DFT results

Ba6Ga2I3Br (space group C2/m, no. 12) by r2SCAN+rVV10 -> sizes of spin moments (with spin-orbit coupling, Ga) 0.30 μB, net spin moment (with spin-orbit coupling) 0.21 μB per formula unit
Li4Pa3HfSe8 (space group R-3m) by r²SCAN -> electrons per atom (filled shells, Pa 6d) 2.6, electrons per atom (filled shells, Pa 5f) 1.8, band centre from the Fermi level (filled shells, Pa 5f) -1.00 eV, electrons per atom (filled shells, Hf 5d) 2.8, electrons per atom (filled shells, Se 4p) 4.6, band centre from the Fermi level (filled shells, Se 4p) -4.04 eV
Ba2Ca3Al5Si5 (space group P-6m2) by r²SCAN -> electrons per atom (filled shells, Ba 5p) 6.0, band centre from the Fermi level (filled shells, Ba 5p) -13.84 eV, electrons per atom (filled shells, Al 3p) 2.5, band centre from the Fermi level (filled shells, Al 3p) -3.35 eV, electrons per atom (filled shells, Si 3p) 3.5, band centre from the Fermi level (filled shells, Si 3p) -2.90 eV
Rb5Cd2Tl11 (space group Amm2, no. 38) by r²SCAN -> shear modulus 7.4 GPa, Young's modulus 18.9 GPa, Poisson ratio 0.28, density 7.28 g/cm³, hydrostatic bulk modulus 14.1 GPa, universal anisotropy index 0.55